DFT results

crystal; system; theory; remark; result
A-lanthanum(III) oxide; vanadium on the lanthanum site, net spin moment: 3 μB for charge -1, 4 μB for charge -2, metastable defect configuration for charge -1; r2SCAN meta-GGA; "it has rearranged away from the named sites; the host also self-traps holes; such energies were too low in their lab check"; Eem for hole capture at q = -2 (vertical, if radiative) 2.82 eV
clean (0001) surface of cobalt; "Si atom (in SiH3; bonded to 3 H, and to 3 Co of the surface) of the adsorbed product of the step SiH3(NiPr2) → SiH3* + NiPr2*, areal coverage of 1.19 per square nanometer"; PBEsol ΔSCF on r2SCAN+rVV10 geometries; "its lab check passed, but had no case like this; the product may have lower forms"; binding energy of the Si 2p3/2 photoemission line (zero at the Fermi level, calibrated using one measured line) 99.75 eV